{"formula": "K2SeCl4", "sg": "I4/mmm", "xc": "DFT (PBEsol)", "remark": "doubtful", "hole effective mass (harmonic mean over directions) [mₑ]": 5.091}
{"formula": "At2I", "sg": "C2", "xc": "rVV10", "remark": "doubtful", "hole effective mass (harmonic mean over directions) [mₑ]": 1.787}
{"formula": "Fr3OI", "sg": "P6_3/mmc", "xc": "HLE17", "remark": "doubtful", "hole effective mass (harmonic mean over directions) [mₑ]": 4.033}
{"formula": "Sr6ZrO8", "sg": "Fm-3m", "xc": "vdW-DF3-opt2", "remark": "doubtful", "hole effective mass (harmonic mean over directions) [mₑ]": 1.338}
{"formula": "AsSeCl", "sg": "P3m1", "xc": "DFT (LDA)", "hole effective mass (harmonic mean over directions) [mₑ]": 0.747, "VRH shear modulus G [GPa]": 21.11, "Young's modulus E in the Hill approximation [GPa]": 52.79, "elastic constant C11 [GPa]": 96.31, "elastic constant C12 [GPa]": 26.64}
{"formula": "GeSSe", "sg": "Cc", "xc": "DFT (r2SCAN)", "remark": "doubtful", "hole effective mass (harmonic mean over directions) [mₑ]": 0.947}
{"formula": "Mg2Si2P3Sb", "sg": "C2", "xc": "AM05", "hole effective mass (harmonic mean over directions) [mₑ]": 0.287}
{"formula": "Sr2CaO3", "sg": "P-3m1", "xc": "PBEsol+D3", "hole effective mass (harmonic mean over directions) [mₑ]": 0.837}